First-principles data

Within transition-state theory on optB88-vdW//r2SCAN+rVV10, the reaction [C4H9S]* + Ru(chd)(CO)3 → [C4H9S]Ru(chd)(CO)2* + CO (Ru(chd)(CO)3 = tricarbonyl(1,3-cyclohexadiene)ruthenium) at a full inhibitor layer of butanethiol (bound by BuSH → C4H9S* + ½ H2; 5.6 per nm²) on clean (100) surface of TiN (supercell area 1.78 nm², p_gas = 10 Pa) (remark: not checked against measurements; from a constrained structure, not a true saddle; its electronic state is in doubt; the reference layer relaxed to a lower form; with estimated vibrations) is found to have a log10(k/s⁻¹) from the adsorbed state at 250 °C of -43.2.

the gas-phase dissociative ionization e⁻ + SiEtF3 → SiF3 + C2H5⁺ + 2 e⁻ was studied in B2GP-PLYP-D3(BJ)//ωB97X-D3(BJ) (remark: not checked against measurements), where its 0 K thermochemical limit for the reaction equals 12.18 eV.

Within r²SCAN, interstitial Mo in amorphous Ti38B25N37 (inserted into the largest voids, then relaxed, average over sites) (remark: not checked against measurements; a learned potential made the glass; the glass settled further at some sites) is found to have a solution energy referenced to bulk Mo of 0.38 eV.

Within rev-vdW-DF2, CF3C(O)O* → CF3CO* + O* on Ir(111) (remark: not checked against measurements) is found to have a ΔE_rxn (species adsorbed separately) of 0.32 eV.

The reaction BH2* → BH* + H* (decomposition of an adsorbed fragment; the group's H moves to a surface Si atom that is three or more bonds from its site, and its B atom bonds to a surface Si atom that is two bonds from its site) at the two atoms of one dimer (Si-BH2 and Si-H) on otherwise clean 2×1-reconstructed Si(001) under an in-plane strain of +3.0% (2.51 nm² simulation cell) was studied in r2SCAN+rVV10 (remark: this method missed its lab check on barriers; a bare dimer is flat rather than buckled in some state; a spin crossing wasn't calculated; on this stretched face a flat dimer may be lower; the surface rearranged as it relaxed), where its activation energy equals 1.88 eV.

initially bare GaN(10-10), after adsorbing 2.0 HCl per nm² (0.99 nm² cell) was studied in r2SCAN+rVV10 (remark: from a provisional projection), where its mean H-N ICOHP for added hydrogen bonded to 1 N equals -8.63 eV and its mean ICOBI per H–N bond, added H with 1 N neighbours equals 0.83.

Within LDA + Kubo-Greenwood on PBEsol geometries, random vacancies on the Al sublattice of cubic Mo3Al (Pm-3n) (Al-site fraction 25%, overall site fraction 6.2/100, no phonons, direction-averaged) (remark: not checked against measurements) is found to have a residual (zero-temperature) resistivity of 79.2 micro-ohm cm and a ratio of residual resistivity ρ_0 to defect content of 13 μΩ cm per % of sites.

an adsorbate layer of PF3 on CoSi2(111) with Si termination (periodic surface cell of 1.12 square nanometres) was studied in rev-vdW-DF2 (remark: at best metastable in rev-vdW-DF2), where its work function Φ at 5.4 nm⁻² equals 5.17 eV and its layer-averaged Bader charge of the adsorbates at a surface density of 5.4 nm⁻² equals -0.07 e.

Within RPBE//r2SCAN+rVV10, the reaction O-GaMe2* + H2O → O-GaMe(OH)* + CH4 (co-reactant's ligand exchange; following O-H* + GaMe3 → O-GaMe2* + CH4; the grafted Ga is bonded to one O and one OH of the surface) on hydroxylated rutile-SnO2(110) carrying 4.7 terminal OH nm⁻² and 4.7 bridging OH nm⁻² (1.29 nm² simulation cell) (remark: not checked against measurements; sensitive to the slab's thickness) is found to have an adsorption energy before reaction, E(adsorbed) − E(separated) of -0.33 eV, a reaction energy after desorption of the gaseous product, relative to the separated reactants of -1.25 eV, a reaction energy ΔE, separated reactants → adsorbed products (before desorption) of -1.15 eV and a product desorption energy of -0.10 eV.

an isolated pair of neutral Kr and Ru atoms (lowest electronic state found, relative to the separate atoms) was studied in scalar-relativistic Hartree-Fock (remark: not checked against measurements; the basis may hold a barely bound electron too tightly), where its interaction energy ΔE_int at 0.35 Å equals 6533.9 eV.

Within r2SCAN+rVV10, Cu(111) with one in four surface atoms substituted by Mo (remark: the added element's arrangement is assumed) is found to have a work function of 4.8 eV.

An O atom (bonded to 2 Ga and 1 Zn; 3.20 Å from the defect) at an O vacancy holding one H (charge -1; as H on metal; the missing O was bonded to 1 In, 1 Ga and 1 Zn; nearest metals Zn at 1.8 Å, In at 2.3 Å, Ga at 2.8 Å, Zn at 3.2 Å and Ga at 3.5 Å) in amorphous multicomponent oxide with In, Ga and Zn cations in a mole ratio of 1:3:2 was studied in r²SCAN (remark: such values missed their lab check; a learned potential made the glass; metals trap two of the electrons, and in HSE06 such forms are almost never as stable as charge +1; includes a lasting rearrangement of the glass), where its ¹⁷O quadrupole coupling C_Q (eQV_zz/h) equals 5.40 MHz and its EFG tensor asymmetry equals 0.31.

The reaction O-H* + InMe3 → O-InMe2* + CH4 (InMe3 = trimethylindium) at a full inhibitor layer of (dimethylamino)trimethylsilane (bound by SiMe3(NMe2) + H* → SiC3H9* + C2H7N; 2.8 per nm²), less one molecule per cell, on amorphous SiO2 with 4.1 OH per nm² (1.45 nm² cell, gas at 10 Pa) was studied in transition-state theory on ωB97M-V//r2SCAN+rVV10 (remark: not checked against measurements; one patch of a glass that a learned potential made; the slab has a lower form; with estimated vibrations), where its Arrhenius activation energy of the reaction from the adsorbed state at 250 °C equals 0.80 eV, its log10(k/s⁻¹) from the adsorbed state at 250 °C equals 5.4, its lg(k_rev/s⁻¹), T = 250 °C equals -7.0, its Arrhenius activation energy for desorption of the gaseous product at 250 °C equals 0.12 eV, its common logarithm of k_des in s⁻¹ for the volatile product at 250 °C equals 12.0 and its log10 of the reactive sticking probability at 250 °C equals -6.8.

Within r²SCAN, an O atom (bonded to 1 In and 3 Zn; 3.14 Å from the defect) at interstitial H (charge +1; as a hydroxyl; nearest metals Zn at 2.3 Å, Zn at 2.5 Å, In at 2.6 Å, Zn at 2.9 Å and In at 2.9 Å) in a-In-Zn-O (cation ratio In:Zn = 1:1) (remark: not checked against measurements; a learned potential made the glass; without the cell's charged background, about 0.2 eV higher per unit of positive charge; with the core hole its sign may differ) is found to have an initial-state O 1s core-level binding energy shift relative to the O average in the defect-free film of 0.16 eV and an initial-state O 1s core-level shift (CLS) from the same atom's binding energy in the pristine structure of 0.18 eV.

An In atom (bonded to 6 O at 2.06 to 2.56 Å) in low-density amorphous InGaZnO4 (4.75 g/cm³) (non-defective cell, melt-quench realization 1) was studied in LAK on r2SCAN geometries (remark: such values missed their lab check, which had only other elements; a learned potential made the glass), where its ¹¹⁵In quadrupolar coupling constant C_Q equals 355 MHz.

S_N at the 180° (10-10) domain wall in wurtzite AlN (inversion domain boundary of zigzag IDB* type, charge state +1, wall area per defect 93 Å², wall advancing as a flat plane) was studied in r2SCAN+rVV10 (remark: not checked against measurements), where its E_b of the pristine domain wall (same wall area) equals 3.109 eV.

Within r2SCAN+rVV10, the reaction C5H7O2* + H* → Hacac at a full inhibitor layer of acetylacetone (enol) (bound by Hacac + OH* → C5H7O2* + H2O; 3.0 per nm²) on hydroxylated monoclinic ZrO2(-111), with 4.5 bridging OH per nm² (1.33 nm² cell) (remark: this method missed its lab check on layers' densities and losses) is found to have a ΔE_rxn to the separated products of 2.38 eV.

monoclinic (P21/c) ZrO2 with Ga on 6.25% of cation sites and F on 3.12% of anion sites (zero stress, one Zr30Ga2O62F2 special quasirandom structure (SQS)) was studied in r2SCAN+rVV10, where its monoclinic angle equals 99.0 ° and its average volume per cation equals 35.04 Å^3.

Within PBE0-D3(BJ)//ωB97X-D3(BJ), the gas-phase dissociation CuCl(CO) → Cu(CO) + Cl (remark: not checked against measurements) is found to have a bond dissociation energy D_0 of 4.90 eV.

a free-standing (111) film of 5 cation layers cut from cubic (Fm-3m) HfO2 (with 4 H2O taken up on each face per 44 Å² cell) was studied in one-shot HSE06 on r2SCAN+rVV10 orbitals and geometries (remark: not checked against measurements), where its parent bulk phase energy with the monoclinic (P21/c) bulk set to zero equals 238.1 meV per cation.

SnO2 (P42/mnm) heavily doped with Sb to 1.1×10²¹ cm⁻³ (4.17% substitution of Sn) (neutral dopants in a periodic supercell, undoped r2SCAN lattice parameters, without SOC) was studied in r²SCAN (remark: not checked against measurements), where its host-core-aligned shift of the valence band maximum (VBM) with doping equals -0.046 eV, its unfolded spectral weight of the valence band maximum equals 99 %, its Sb character of the VBM equals 0.0 %, its energy shift of the bottom of the conduction band on doping, with the cores of the host atoms lined up equals -0.177 eV, its unfolded spectral weight of the conduction band minimum equals 98 % and its Sb contribution to the conduction band minimum equals 5.2 %.

Within r2SCAN on HSE06 geometries, carbon in an interstitial position in zinc blende Si0.5Ge0.5 (an ordered alloy, charge +1, spin 1/2, about C2v symmetry, nucleus: Ge with 1 C at 1.88 Å and 2 Si at 2.33 Å, 1.88 Å from the atom with the most spin) (remark: sensitive to the k-mesh; rough, as it's sensitive to the k-mesh; the isotropic part lacks core polarization) is found to have an isotropic hyperfine coupling A_iso of the ⁷³Ge nucleus of 9.24 MHz and a ⁷³Ge axial hyperfine parameter b (defined by A∥ = a + 2b) of 0.42 MHz.

Within DFT-LDA, aluminum and tantalum co-doped tetragonal-phase ZrO2 (P42/nmc), at 3.12% and 3.12% of cation sites, respectively (zero stress, one Zr30AlTaO64 special quasirandom structure (SQS)) (remark: not checked against measurements) is found to have an average ion-clamped dielectric constant ε_∞ of 5.56.

Ga2O3 (C2/m) (β-gallia-type structure, axes b < c < a, β = 104°, in biaxial tension in (001), equal strains in the plane, free along its normal) was studied in r²SCAN (remark: past the first instability in r2SCAN), where its average in-plane true stress at 6% biaxial strain equals 19.3 GPa, its average in-plane true stress at 8% biaxial strain equals 24.2 GPa, its average in-plane true stress at 10% biaxial strain equals 27.7 GPa, its average in-plane true stress at 11% biaxial strain equals 27.4 GPa and its average in-plane true stress at 12% biaxial strain equals 24.9 GPa.

aqueous [CdF4]²⁻ (tetrahedral, singlet) was studied in ωB97M-V/SMD//B3LYP-D4 with no outer waters, where its highest occupied MO energy equals -10.888 eV, its LUMO energy (may be a diffuse state) equals 0.705 eV, its gas-to-solution transfer energy (continuum solvent model) equals -848.5 kJ mol⁻¹ and its dipole moment about the center of mass equals 0.02 D.

Within rev-vdW-DF2//r2SCAN+rVV10, the reaction HfCp(NMe2)3 → C11H22HfN3* + H* (by C-H scission; HfCp(NMe2)3 = (cyclopentadienyl)tris(dimethylamido)hafnium) at a full inhibitor layer of butanal (bound by butanal → C4H7O* + ½ H2; 4.0 per nm²), less one molecule per cell, on bare W(110) (1.48 nm² cell) (remark: not checked against measurements) is found to have a TS energy relative to separated reactants of -0.24 eV, an activation energy E_a referenced to the adsorbed state of 0.57 eV and a change in transition-state energy on inhibition, inhibited minus uninhibited, most favourable site on each surface of 2.42 eV.

Random vacancies on the Si sublattice of cubic rhodium monosilicide (P213) (12% of Si sites, equivalent to 6.2 per 100 total lattice sites) was studied in GGA-PBEsol, where its typical Si–Si nearest-neighbor distance equals 2.84 Å, its typical nearest-neighbor distance from Si to Rh equals 2.42 Å and its typical Rh–Rh nearest-neighbor distance equals 2.82 Å.

a Si dangling bond (backed by three O) near the interface of SiO2 on Si(001) (model 4) (3.8 Å into the amorphous SiO2 from interface 1) was studied in HSE (remark: one site in one model; shallow levels aren't counted), where its q for all E_F within the Si band gap equals 1 e.

the gas-phase dissociative electron attachment e⁻ + acnac → CH3C(O)CHC(CH3)NCH2 + H⁻ (parent molecule: the neutral radical of the 4-methylamino-3-penten-2-onato ligand) was studied in r2SCAN-D4//ωB97X-D3(BJ) (remark: not checked against measurements), where its 0 K thermochemical limit for the reaction equals 1.41 eV.

the gas-phase dissociative ionization e⁻ + GaH2(NMe3) → GaH(NMe3) + H⁺ + 2 e⁻ was studied in ωB97M-V//ωB97X-D3(BJ) (remark: not checked against measurements), where its 0 K thermochemical limit for the reaction equals 15.40 eV.

the reaction Mo(CH2CHCH2)3(CH2CHCH)* → Mo(CH2CHCH2)3* + CH2CHCH* on Mo(110) was studied in harmonic transition-state theory on RPBE//rev-vdW-DF2 (remark: the barrier may be far too high, as the path may not begin at the reactant's lowest pose; only an estimate, as no saddle converged), where its log10(k_f/s⁻¹) at 200 °C equals 2.8, its log10(k_f/s⁻¹) at 300 °C equals 4.9, its log10(k_f/s⁻¹) at 400 °C equals 6.4 and its base-10 logarithm of the per-site reverse rate constant in s⁻¹ at 300 °C and unit coverages equals -1.9.

Within r²SCAN, GaN (P63mc) with O on 2.78% of the N sites (1.2×10²¹ cm⁻³) (periodic array of neutral dopants, at the undoped r2SCAN lattice, no spin-orbit coupling) (remark: the same calculation in HSE06 missed its lab check) is found to have a Burstein–Moss shift of the undoped host at the same electron concentration in the rigid-band approximation of 1.526 eV, an optical effective mass for the same electron doping modeled by a rigid Fermi-level shift in the undoped host of 0.463 m_0 and an unscreened intraband plasma energy ħω_p of the dopant-free host with the Fermi level rigidly shifted to the same electron density of 1.91 eV.